{"compound": "reaction Ru(C2H5)Cp(CO)2* → Ru(C2H5)Cp(CO)* + CO* on Ru(10-15) precovered with 4.1 C2H5 per nm²", "system": "surface cell area 1.69 nm²", "method": "optB88-vdW//rev-vdW-DF2", "remark": "the same calculation in rev-vdW-DF2 missed its lab check on clean surfaces' barriers; any barrier to entering the layer is left out", "TS energy vs. gas-phase reactant [eV]": -1.73}
{"compound": "reaction Ir(MeCp)(cod)* → Ir(cyclo[CCH2CH2CHCHCH2CH2CH])(MeCp)* + H* on Ir(211) precovered with 5.5 H per nm²", "system": "1.82 nm² cell, cod: 1,5-cyclooctadiene", "method": "optB88-vdW//rev-vdW-DF2", "remark": "the same calculation in rev-vdW-DF2 missed its lab check on clean surfaces' barriers; the barrier may be far too high, as the path may not begin at the reactant's lowest pose; any barrier to entering the layer is left out", "TS energy vs. gas-phase reactant [eV]": -2.16}
{"compound": "the reaction HCOOH* → COOH* + H* on Mo(321) precovered with 1.2 C6H6 per nm²", "system": "1.67 nm² cell", "method": "RPBE//rev-vdW-DF2", "remark": "any barrier to entering the layer is left out", "TS energy vs. gas-phase reactant [eV]": -0.63}
{"compound": "RhH(CO)₄* dissociation to Rh(CO)₄* + H* on CO/Rh(111) with 6.0 CO species/nm²", "system": "surface cell area 1.01 nm²", "method": "rev-vdW-DF2", "remark": "this method missed its lab check on clean surfaces' barriers; the layer rearranges into a higher form than its reference, and a lower one may exist; any barrier to entering the layer is left out", "TS energy vs. gas-phase reactant [eV]": -2.99}
{"compound": "the reaction Ni(iPr-dad)2* → Ni(CH3CH(CH3)NCHCHNC(CH3)CH3)(iPr-dad)* + H* on Ni/Si-terminated NiSi(111) precovered with 1.3 N(CH3)2 per nm²", "system": "1.54 nm² cell, iPr-dad: 1,4-diisopropyl-1,4-diazabutadiene", "method": "rev-vdW-DF2", "remark": "this method missed its lab check on clean surfaces' barriers; any barrier to entering the layer is left out", "TS energy vs. gas-phase reactant [eV]": -0.79}
{"compound": "reaction Al(CH3)2Cl* → Al(CH3)2* + Cl* on Al-terminated θ-CuAl2(001) precovered with 2.2 hfac per nm²", "system": "1.83 nm² cell, hfac: hexafluoroacetylacetonate", "method": "RPBE//rev-vdW-DF2", "remark": "the layer has a lower arrangement that the search missed; the surface itself rearranges; counts from the reactant's rearranged layer; the top may be too high, as its layer is in a higher form than the reactant's; the search may have missed a lower arrangement of the layer; any barrier to entering the layer is left out", "TS energy vs. gas-phase reactant [eV]": 1.48}
{"compound": "elementary step SiBr₃Cl* → SiBr₃* + Cl* on Si-terminated MoSi₂(101̄1) (hexagonal phase)", "method": "RPBE//rev-vdW-DF2", "remark": "the surface itself rearranges", "TS energy vs. gas-phase reactant [eV]": 1.48}
{"compound": "Si₃H₈* → SiH₃SiHSiH₃* + H* step on IrSi(011) with Si termination, axes b < a < c, and 5.1 F per nm² preadsorbed", "system": "surface cell area 1.57 nm²", "method": "optB88-vdW//rev-vdW-DF2", "remark": "the same calculation in rev-vdW-DF2 missed its lab check on clean surfaces' barriers; any barrier to entering the layer is left out; the saddle is mainly another motion than the bond's breaking", "TS energy vs. gas-phase reactant [eV]": -0.95}